| Compound | Space group | Theory | Remark | Shortest distance between two atoms [Å] |
|---|---|---|---|---|
| Sn₂Ga₂Ni₃ | C2/m | PBE | - | 2.447 |
| ordered In₀.₅Ga₀.₅Sb | Cm | PBEsol | - | 2.813 |
| natroxalate (NaCO₂) | - | r2SCAN | - | 1.260 |
| ordered Sn₀.₇₅Ge₀.₂₅ | C2/c | PBEsol | - | 2.677 |
| Co₃MgO₄ | C2/m | PBEsol | not the ground state | 2.006 |
| m-ZrO₂ | - | LDA | - | 2.043 |
| Ni₂Pt₂MoTi | Cm | PBEsol | - | 2.606 |
| ordered W₀.₅Mo₀.₅Si₂ | C2/m | PBE | - | 2.595 |